Calculations on Na2Co3Al2O9 (C2/m) with r²SCAN+U yield an E_form of -2.0 eV per atom.

With PBE, we obtain for tetragonal Tl2WO4 (#122) a net magnetic moment μ of 0.0 μB per atom.

With r²SCAN, we obtain for hexagonal Al3BP4 (#186) a net magnetic moment μ of 0.0 μB per atom.

With PBEsol+DMFT at 600 K, we obtain for orthorhombic PbCuO2 (#74) (double counting: following, kelvin: 600) a magnetic-ion contribution to the states at the poorer edge of the DMFT gap (0 if there is no gap or a wide band sets it) of 39 %.

Calculations on tetragonal NdCdAsO (#129) with PBE yield an E_form of -1.7 eV per atom.

Calculations on cubic KMo2F7 (#225) (transition: Néel) with r²SCAN+U fit to orders, mean field yield a mean-field T_N from exchange constants fitted to magnetic orderings of 368 K.

With r²SCAN+rVV10, we obtain for tetragonal HgAl2Te4 (#82) a net magnetic moment μ of 0.0 μB per atom.

Calculations on rhombohedral Tm6AuSiN2 (#155) with r²SCAN yield a calculated density of 10.72 g/cc and a density of states at the Fermi level of 0.398 per eV per atom.

With r²SCAN, we obtain for orthorhombic VWMo (#42) a net magnetic moment μ of 0.0 μB per atom.

With r²SCAN, we obtain for Co9H (P-3m1) a cell volume per atom of 10 Å³ per atom.

With r²SCAN, we obtain for orthorhombic SrAlF5 (#19) an E_form of -4.0 eV per atom.

With r²SCAN+U, we obtain for triclinic CaMn6O12 (#2) an E_form of -2.0 eV per atom.